Calculated properties

PBE gives a Fe_Ru center in MoRu (P-6m2, #187) (substituted fraction x = 1/18) a substitutional energy of 0.51 eV.
MACE-MPA-0 (machine-learned potential) predicts that a Cl_Br center in a sheet of Y2C2IBr (substituted fraction x = 1/4) has a substitutional energy of -0.42 eV.
PBE predicts that Zr substituting for Ta in θ-TaN (P-6m2) (1 in 18) has a substitutional energy of -0.19 eV.
PBEsol predicts that a Ga_In center in indium(III) fluoride (R-3c, #167) (substituted fraction x = 1/8) has a substitutional energy of -0.30 eV.
PBE predicts that a Bi_Se center in Pb3SnSeTe3 (P4/mmm, #123) (substituted fraction x = 1/4) has a substitutional energy of 1.59 eV.
PBEsol gives a Sb_Zn center in Cd2ZnTe3 (Cm, #8) (substituted fraction x = 1/5) a substitutional energy of 2.35 eV.
PBEsol+D3(BJ) predicts that Pb substituting for In in AuInSeTe (R3m) (1 in 7) (remark: doubtful: it includes the strain energy of another functional's geometry) has a substitutional energy of 0.02 eV.
PET-OMat-S (machine-learned potential) gives a Ge_Si center in nickel monosilicide (Pmmn, #59) (substituted fraction x = 1/16) a substitutional energy of 0.64 eV.
PBEsol+D3(BJ) predicts that P substituting for Si in PbSi2C3 (Imm2) (1 in 10) (remark: doubtful: it includes the strain energy of another functional's geometry) has a substitutional energy of 1.37 eV.
SevenNet-0 (machine-learned potential) gives a Bi_Te center in HgZnSeTe (R3m, #160) (substituted fraction x = 1/7) a substitutional energy of 0.67 eV.
PBE gives an In_Mo center (site 2 of 2) in W2MoN3 (P3m1, #156) (substituted fraction x = 1/8) a substitutional energy of 2.51 eV.
PBEsol predicts that an Ag_Sn center in Cd2SnS2Se (I4mm, #107) (substituted fraction x = 1/5) has a substitutional energy of 0.46 eV.
SevenNet-l3i5+D3(BJ) (machine-learned potential) predicts that an As_Se center in a sheet of ordered InSe0.5S0.5 (substituted fraction x = 1/8) has a substitutional energy of 1.35 eV.
r²SCAN+rVV10 predicts that a Hf_W center in TaWMoN3 (P3m1, #156) (substituted fraction x = 1/4) (remark: doubtful: it includes the strain energy of another functional's geometry) has a substitutional energy of -4.19 eV.
PET-MAD-S 1.6 (machine-learned potential) predicts that an Al_Ge center (next to 4 Ge) in ordered Ge0.75Si0.25 (P-4m2, #115) (substituted fraction x = 1/24) has a substitutional energy of 0.01 eV.
r²SCAN gives a Se_P center (next to 4 In) in In3Al3P2Sb4 (P3m1, #156) (substituted fraction x = 1/6) (remark: doubtful: it includes the strain energy of another functional's geometry) a substitutional energy of 0.03 eV.